Computed values

r²SCAN+U run on Ba3CeFe2O8 (space group P-3m1) finished: computed least direct gap = 2.05 eV
HSE06 hybrid DFT run on ordered Mg0.75Zn0.25O (space group P-43m) finished: computed least direct gap = 4.45 eV, computed band gap with spin-orbit coupling = 4.45 eV
HSE06 hybrid DFT run on FrCl5 (space group C2/m) finished: computed least direct gap = 3.53 eV, computed band gap with spin-orbit coupling = 3.50 eV, computed least direct gap with spin-orbit coupling = 3.52 eV
r²SCAN+rVV10 run on AsN (space group C2/m) finished: computed least direct gap = 2.33 eV
HSE06 hybrid DFT run on Ni3BrCl7 (space group Cm) finished: computed least direct gap = 0.59 eV
HSE06 hybrid DFT run on RbSrCdBr5 (space group C2/c) finished: computed least direct gap = 4.60 eV, computed band gap with spin-orbit coupling = 4.48 eV, computed least direct gap with spin-orbit coupling = 4.48 eV
HSE06 hybrid DFT run on Y2CO (space group R-3m) finished: computed least direct gap = 0.61 eV, computed band gap with spin-orbit coupling = 0.36 eV, computed least direct gap with spin-orbit coupling = 0.61 eV
HSE06 hybrid DFT run on AgTiO3 (space group P-1) finished: computed least direct gap = 1.30 eV